DFT results

4H-SiC, vanadium at the Si position neighboring the F interstitial, 4H polytype, charge -2, spin 1, on the hexagonal site of Si, about Cs symmetry, nucleus: V with 1 F at 1.92 Å and 4 C at 2.03 to 2.09 Å, part of the defect and with the most spin by r²SCAN on HSE06 geometries (remark: transition-metal guests' couplings missed their lab check; the orbital term is left out, and may be large) → A_iso(⁵¹V) -27.4 MHz, ⁵¹V anisotropic hyperfine coupling constant b (A∥ = A_iso + 2b) 7.60 MHz